compound	case	theory	remark	log10 of the fractional coverage of physisorbed or chemisorbed intact molecules in equilibrium with the gas at 250 °C, not counting reactions
a-HfO2 (6.7 OH/nm²)	CF3COOH adsorbed, 1.19 nm² surface unit cell, gas-phase pressure of 10 Pa	transition-state theory on optB88-vdW//r2SCAN+rVV10	not checked against measurements; one patch of a glass that a learned potential made	-3.1
NH2/NH-terminated amorphous Si3N4 (4.3 NH2/nm², 4.3 NH/nm²)	isopropoxodimethylaluminium adsorbed, 1.16 nm² surface unit cell, gas-phase pressure of 10 Pa	transition-state theory on rev-vdW-DF2//r2SCAN+rVV10	not checked against measurements; one patch of a glass that a learned potential made; the slab has a lower form	-0.4
methylated amorphous SiO2 (a model of SiOCH), with 2.8 Si-CH3 and 1.4 OH per nm²	bis(ethylcyclopentadienyl)ruthenium adsorbed on a full inhibitor layer of HCOOH (bound by HCOOH + OH* → CHO2* + H2O; 1.4 per nm²), 1.45 nm² cell, gas at 10 Pa	transition-state theory on optB88-vdW//r2SCAN+rVV10	not checked against measurements; one patch of a glass that a learned potential made; the slab may have a lower form; with estimated vibrations	-6.4
a-Al2O3 (7.2 OH/nm²)	W(CO)6 adsorbed on a full inhibitor layer of aniline (bound by aniline + OH* → C6H6N* + H2O; 4.5 per nm²), 1.11 nm² surface unit cell, gas-phase pressure of 10 Pa	transition-state theory on ωB97M-V//r2SCAN+rVV10	not checked against measurements; one patch of a glass that a learned potential made; the slab has a lower form; with estimated vibrations	-9.6
clean Cu(111)	RuO4 adsorbed on a full inhibitor layer of butylphosphonic acid (bound by BuPO3H2 → PC4H10O3* + ½ H2; 5.4 per nm²), 1.48 nm² surface unit cell, gas-phase pressure of 10 Pa	transition-state theory on r2SCAN+rVV10	not checked against measurements; the adsorbed precursor is ionized, so this holds only at about one per cell; with estimated vibrations	-5.6
clean Mo(110)	bis(ethylcyclopentadienyl)ruthenium adsorbed on a full inhibitor layer of butylphosphonic acid (bound by BuPO3H2 → PC4H10O3* + ½ H2; 5.9 per nm²), 1.54 nm² surface unit cell, gas-phase pressure of 10 Pa	transition-state theory on r2SCAN+rVV10	not checked against measurements; with estimated vibrations	-9.9
pristine TiN(100)	(1-ethyl-1,4-cyclohexadiene)(ethylbenzene)ruthenium adsorbed on a full inhibitor layer of 3-hexyne (bound by hexyne → C6H9* + ½ H2; 2.8 per nm²), less one molecule per cell,, 1.78 nm² surface unit cell, gas-phase pressure of 10 Pa	transition-state theory on rev-vdW-DF2//r2SCAN+rVV10	not checked against measurements; with estimated vibrations	-7.8
clean Ru(0001)	HfCl4 adsorbed on a full inhibitor layer of 1-hexyne (bound by BuCCH → C6H9* + ½ H2; 6.3 per nm²), less one molecule per cell,, 1.57 nm² surface unit cell, gas-phase pressure of 10 Pa	transition-state theory on optB88-vdW//r2SCAN+rVV10	not checked against measurements; with estimated vibrations	-8.7